Calculated properties

Formula, Space group, Case, Theory, Remark, Result
V₂O₃F, Amm2, for T = 600 K, r2SCAN+U, -, lattice contribution to the thermal conductivity parallel to a 11 W/m-K; lattice thermal conductivity along [010] 8.1 W/m-K; lattice thermal conductivity along the c axis 4.2 W/m-K
DyPt₃B, P4mm, electrons as charge carriers, r2SCAN + SOC, "The undoped crystal's own electrons and holes change the coefficient by 10 μV/K or more up to 10²¹ per cm³ at 300 K, up to 10²¹ at 600 K and up to 10²¹ at 900 K, and the second set's often at heavier doping and lower temperature too. Those values hang on the overlap, and on giving electrons and holes the same relaxation time. r2SCAN can close a real gap. In the DFT code and without spin-orbit coupling, HSE06 gives these bands no gap", Seebeck coefficient at 900 K and a carrier concentration of 1e+18 cm⁻³ 0 μV K⁻¹; Seebeck coefficient at 900 K and a carrier concentration of 1e+19 cm⁻³ 0 μV K⁻¹; Seebeck coefficient at 900 K and a carrier concentration of 1e+20 cm⁻³ -1 μV K⁻¹; Seebeck coefficient at 900 K and a carrier concentration of 1e+21 cm⁻³ -5 μV K⁻¹
LuScO₃, Pnma, electrons as charge carriers, r2SCAN + SOC, -, maximum PF/τ at 300 K 23 ×10¹⁰ W/(m K² s); maximum PF/τ at 600 K 41 ×10¹⁰ W/(m K² s); maximum PF/τ at 900 K 44 ×10¹⁰ W/(m K² s)
BSeF, R3m, -, DFT (r2SCAN), -, no 2.320; nc 1.604